Calculations on an In atom (bonded to 5 O and 1 H; to 5 O without the defect; 2.03 Å from the defect) at interstitial H (charge -1; as H on metal; nearest metals Ga at 1.7 Å, In at 2.0 Å, In at 2.4 Å, In at 3.2 Å and Ga at 3.4 Å) in low-density amorphous InGaZnO₄ (4.75 g/cm³) with r2SCAN (remark: such values missed their lab check, which had only other elements; a learned potential made the glass; usually not the lowest form at this charge; the sign means little, as η is near 1) yield a ¹¹⁵In quadrupole coupling C_Q (eQV_zz/h) of 147 MHz and a quadrupolar asymmetry parameter ηQ of 1.
Calculations on H interstitial near the amorphous Al₂O₃/amorphous InGaZnO₄ interface (on the a-InGaZnO₄ side, 6.5 Å from interface 2, bonds: 1 O at charge +1, 2 Zn at charge -1) with HISS (remark: one site in one model; one charge is only metastable; the glass itself may hold the carrier; the same calculation in HSE06 missed its lab check) yield a thermodynamic charge-state transition energy (+1/-1) measured from the valence band top of amorphous InGaZnO₄ of 4.23 eV.
Calculations on gaseous BFI2⁻ (doublet, anion of: fluorodiiodoborane) with ωB97X-D3(BJ) yield a distance between B and F of 1.359 Å, a center–ligand internuclear distance R(B–I) of 2.286 Å, a F–B–I valence angle of 111 degrees and an I-B-I bond angle of 111 degrees.
With ωB97M-V//ωB97X-D3(BJ), we obtain for gaseous Cu(allyl)2 (name: bis(allyl)copper) an energy change of the anion on optimisation from the neutral geometry to a rearranged minimum of -1.24 eV.
With r2SCAN+rVV10, we obtain for a free-standing (211) film of 3 cation layers cut from antipolar orthorhombic (Pbca) ZrO2 (indexed on a 10.1 × 5.3 × 5.1 Å cell, bare) (remark: not checked against measurements) an interlayer separation Δz between cation planes 1 and 2 (plane 1 at the surface, two-face average) of 2.971 Å.
Calculations on iridium in an interstitial position (Irᵢ) in 4H-carborundum in #186 (most stable geometry for each charge state) with DD-r2SCAN (remark: not checked against measurements) yield an Ω_rel for q = +1 with EF at the valence-band maximum of 20.9 Å3, an Ω_rel for q = +1 with EF at the conduction-band minimum of 21.4 Å3, a sensitivity of the defect formation energy to biaxial tensile strain in the (001) plane, charge state +1, electron chemical potential at the VBM of -569 meV/%, a strain derivative of the defect formation energy for uniaxial stress along [100] (tensile strain positive), charge state +1, EF at the VBM, minimum over defect orientations of -238 meV/% and a max ∂E_form/∂ε for [100] uniaxial stress, tension positive, maximum taken over orientations, charge state q = +1, εF = VBM of -221 meV/%.
Calculations on CrB-type tantalum monoboride (r2SCAN-relaxed structure, c < a < b) with r2SCAN + Boltzmann transport with a constant mean free path (remark: not checked against measurements) yield a Δρ⊥/ρ0 (orbital, averaged over three axes, Bλ = 100 T·nm) of 1.4 %, a Δρ⊥/ρ0 (orbital, averaged over three axes, Bλ = 1000 T·nm) of 49 %, an orbital Δρ∥/ρ0 averaged over three axes at Bℓ = 100 T·nm of 0.90 % and an orbital Δρ∥/ρ0 averaged over three axes at Bℓ = 1000 T·nm of 27 %.
With PBEsol, we obtain for the (314̄4) twin in hcp Re (remark: not checked against measurements; may depend on the cell's size) a work of separation of the interface of 5.99 J/m^2.
With HSE06, we obtain for H interstitial near the amorphous Al₂O₃/amorphous InGaZn₄O₇ interface (on the a-Al₂O₃ side, 4.5 Å from interface 1, bonds: 1 O at charge +1, 2 Al at charge -1) (remark: one site in one model; a metastable level; this method missed its lab check) a thermodynamic charge-state transition energy (0/-1) measured from the valence band top of amorphous InGaZn₄O₇ of 1.84 eV, an energy from the 0/-1 transition level up to the amorphous InGaZn₄O₇ CBM of 0.63 eV, a thermodynamic charge-state transition energy (0/-1) measured from the valence band top of amorphous Al₂O₃ of 1.95 eV and an energy from the 0/-1 transition level up to the amorphous Al₂O₃ CBM of 3.49 eV.
With r2SCAN+rVV10 on rescaled PBEsol geometries, we obtain for the crystal surface cut parallel to the (2 2 1̄) plane of moly disilicide (C11b structure, unreconstructed, vicinal to (110), second lowest-energy edge termination in PBEsol at midway chemical potentials, whose least coordinated atom is Si with 5 neighbours, stoichiometric) (remark: not checked against measurements) a work function Φ of 4.33 eV.
With RPBE, we obtain for Pt5 cluster on Co(0001) (prior to any reaction with the substrate) (remark: the same calculation in r2SCAN+rVV10 missed its lab check; a larger cell may hold a lower, longer shape) an energy of the heaped or upright form less the flat-lying form of 1.07 eV.
Calculations on gaseous GeF4(NH3)⁺ (doublet, in loosely held pieces, cation of: amminetetrafluorogermanium) with ωB97X-D3(BJ) yield a zero-point energy of 1.202 eV.
With LAK on r2SCAN geometries, we obtain for an O atom (bonded to 1 Ga and 2 Zn; 3.38 Å from the defect) at an O vacancy (charge +2; the missing O was bonded to 2 Ga and 1 Zn; nearest metals Zn at 2.6 Å, Ga at 2.9 Å, Ga at 3.0 Å, Ga at 3.1 Å and Ga at 3.2 Å) in amorphous GaZnO_x (Ga/Zn = 2/1) (remark: such values missed their lab check; a learned potential made the glass) a ¹⁷O quadrupolar coupling constant C_Q of 4.55 MHz.
Calculations on the gas-phase dissociative ionization e⁻ + SnMe2Et → SnMe2 + C2H5⁺ + 2 e⁻ with CCSD(T)//ωB97X-D3(BJ) (remark: not checked against measurements) yield a 0 K thermochemical threshold energy of 9.58 eV.
With HSE06, we obtain for cobalt in an interstitial position (Coᵢ) in ordered In₀.₁₂₅Al₀.₈₇₅N in #8 (ordered compound, μi set to the pure elements) (remark: a lower state may be missing; a hybrid suits this metal reservoir poorly; not checked against measurements) a formation energy (charge -1, Fermi level at VBM) of 9.54 eV.
With PBEsol, we obtain for ZrO₂ with the monoclinic P21/c structure and 6.25% cationic substitution by Ge (in-plane cell vectors of the polar phase's (001) plane scaled by 0% biaxial strain, own orientation of lowest energy, one special quasi-random Zr₃₀Ge₂O₆₄ cell) (remark: not checked against measurements) a shortest pseudocubic lattice parameter of 5.033 Å, a pseudocubic lattice parameter bpc, with apc ≤ bpc ≤ cpc of 5.274 Å and a max(apc, bpc, cpc) of 5.279 Å.
Calculations on HN(CH₃)₂ adsorbed on Si-terminated MnP-type RhSi(011) (axes b < a < c) with optB88-vdW//rev-vdW-DF2 (remark: the same calculation in rev-vdW-DF2 missed its lab check on binding energies) yield a ΔG_ads (harmonic approximation, 200 °C, 10 Pa) of -0.31 eV, a ΔG_ads (harmonic approximation, 300 °C, 10 Pa) of -0.06 eV and a ΔG_ads (harmonic approximation, 400 °C, 10 Pa) of 0.19 eV.
With r2SCAN, we obtain for Pnma Rh2Si(010) with one adsorbed O atom per cell (surface area per cell: 80 Å²) (remark: not checked against measurements; a wider cell would probably scatter more) a k∥-conserving fraction of electron reflection of 0.68 and a share of reflected electrons that change band of 0.53.
With PBEsol ΔSCF on r2SCAN+rVV10 geometries, we obtain for a surface Ru atom (bonded to 9 Ru, and to O and C of the adsorbate; level with the adsorbate-free surface's top heavy atom; one of 3 alike) beside intact adsorbed tricarbonyl(2,3-dimethylbutadiene)ruthenium on bare Ru(0001) (coverage 0.99 per nm²) (remark: its lab check passed, but had no case like this; at best metastable, as a reacted form is lower) a Ru 3d5/2 core-electron binding energy (CEBE) from EF on a scale anchored to one measured line of 279.95 eV and a ΔBE(Ru 3d5/2) vs. the substrate peak of -0.04 eV.
Calculations on a surface Ni atom (bonded to 6 Al and 4 Ni, and to I of the adsorbate; 0.1 Å below the adsorbate-free surface's top heavy atom; one of 2 alike) beside intact adsorbed SiH2I2 on bare NiAl (110) substrate (surface coverage 1.08 nm⁻²) with r2SCAN+rVV10 (remark: partly dissociated, with a bond stretched by over 18%) yield a length of the shortest nickel–aluminum bond of 2.41 Å, a longest Ni-Al bond distance of 2.55 Å, a length of the shortest nickel–nickel bond of 2.81 Å, a Ni-Ni bond length (max) of 2.95 Å and a surface–adsorbate Ni–I bond length of 2.64 Å.
With ωB97X-D3(BJ), we obtain for gaseous CHClI (name: chloroiodomethyl radical) a vibrational wavenumber in the harmonic approximation (mode 1 out of 6, lowest first) of 211 cm-1, a vibrational wavenumber in the harmonic approximation (mode 2 out of 6, lowest first) of 267 cm-1, a vibrational wavenumber in the harmonic approximation (mode 3 out of 6, lowest first) of 617 cm-1, a vibrational wavenumber in the harmonic approximation (mode 4 out of 6, lowest first) of 897 cm-1, a vibrational wavenumber in the harmonic approximation (mode 5 out of 6, lowest first) of 1210 cm-1 and a vibrational wavenumber in the harmonic approximation (mode 6 out of 6, lowest first) of 3258 cm-1.
With rev-vdW-DF2, we obtain for O₃ on the TiN(111) surface passivated by a complete layer of NH where the next N layer would be (coverage 1.08 per nm², reacted: split into O2H (with H from the surface, on Ti) and O (on Ti), 1 O-O bond opened) (remark: not checked against measurements; an idealized termination; other products may be lower) a reactive adsorption energy relative to the gas-phase molecule (negative = exothermic) of -3.84 eV.
Calculations on adsorbed cyclo[C(CHC)CCCHCH] on the Al-terminated RuAl(100) surface with optB88-vdW//rev-vdW-DF2 (remark: the same calculation in rev-vdW-DF2 missed its lab check) yield a formation energy relative to CH₄(g) and H₂(g) of 9.24 eV.
With HSE06, we obtain for the carbon–vacancy complex (C_{Si}–V_{Si}) in zinc-blende Si₀.₅Ge₀.₅ in #216 (an ordered alloy, charge +1, spin 1/2, about Cs symmetry, nucleus: C with 4 Ge at 2.07 to 2.09 Å, part of the defect, 2.07 Å from the atom with the most spin) (remark: sensitive to the k-mesh) an A_iso(¹³C) of 27.5 MHz, a ¹³C anisotropic hyperfine parameter b (A∥ = a + 2b) of 5.15 MHz, a spin-up minus spin-down electron count in the atom's Voronoi cell of 0.058 electrons, a PAW-sphere s spin population of the atom of 0.004 electrons and a l = 1 component of the spin population in the atom's PAW sphere of 0.026 electrons.
Calculations on the gas-phase dissociative ionization e⁻ + Si(OH)2(OEt)2 → Si(OH)2(OEt)⁺ + OEt + 2 e⁻ with PBE0-D3(BJ)//ωB97X-D3(BJ) (remark: not checked against measurements; a structure keeps a stray imaginary mode) yield a 0 K thermochemical threshold energy of 11.43 eV.
With r2SCAN-D4//ωB97X-D3(BJ), we obtain for the gas-phase dissociative ionization e⁻ + GeF3 → GeF2 + F⁺ + 2 e⁻ (remark: not checked against measurements) a 0 K thermochemical threshold energy of 20.58 eV.
With r2SCAN on HSE06 geometries, we obtain for N on O's site in θ-Al2O3 in C2/m (charge 0, spin 1/2, on the O site with 3 Al at a mean 1.79 Å, about Cs symmetry) a spin population summed over all Al atoms of 0.00 electrons, a spin population summed over all N atoms of 0.84 electrons and a spin population summed over all O atoms of 0.16 electrons.
Calculations on an In atom (bonded to 5 O; 3.96 Å from the defect) at an O vacancy holding one H (charge +1; as H on metal; the missing O was bonded to 3 In and 1 Zn; nearest metals In at 1.9 Å, In at 2.5 Å, Zn at 2.6 Å, In at 2.7 Å and In at 3.3 Å) in amorphous indium gallium zinc oxide with an atomic ratio of In:Ga:Zn = 2:1:1 with LAK on r2SCAN geometries (remark: such values missed their lab check, which had only other elements; a learned potential made the glass; includes a lasting rearrangement of the glass) yield a ¹¹⁵In quadrupole coupling C_Q (eQV_zz/h) of -173 MHz.
With r2SCAN, we obtain for mode I cleavage on (100) in aluminium in #225 (interlayer spacing 1.99 Å at the cleavage plane) a rigid-body separation energy E_sep at a crack opening of 0.15 Å of 0.063 J/m^2, a rigid-body separation energy E_sep at a crack opening of 0.3 Å of 0.222 J/m^2, a rigid-body separation energy E_sep at a crack opening of 0.45 Å of 0.435 J/m^2, a rigid-body separation energy E_sep at a crack opening of 0.6 Å of 0.671 J/m^2, a rigid-body separation energy E_sep at a crack opening of 0.8 Å of 0.982 J/m^2 and a rigid-body separation energy E_sep at a crack opening of 1.05 Å of 1.300 J/m^2.
Calculations on W at the Σ5 (001) twist grain boundary in bcc Mo (energetically preferred site, 0.99 nm² of boundary area per solute atom) with r2SCAN yield a shortest W-Mo distance from the solute of 2.69 Å, a QTAIM charge of the W solute of -0.16 e and a Voronoi atomic volume of segregated W of 15.8 Å3.
Calculations on the gas-phase reaction HfMe4 + H2S → HfMe3(SH) + CH4 with ωB97M(2)//PBE0-D3(BJ) (remark: not checked against measurements; the barrier from the reactants' complex may be much higher) yield a one-step enthalpic barrier at 298 K, measured from the isolated reactants of 24.6 kJ/mol.
With HISS, we obtain for near-interface V_O, SiO₂ on Si-strained Si₀.₅Ge₀.₅(001) (distance to interface 2 = 4.5 Å, in a-SiO₂, Si coordination number 2) (remark: one site in one model; one charge is only metastable; the same calculation in HSE06 missed its lab check) an ε(+1/0) − E_VBM, Si₀.₅Ge₀.₅ of -2.18 eV.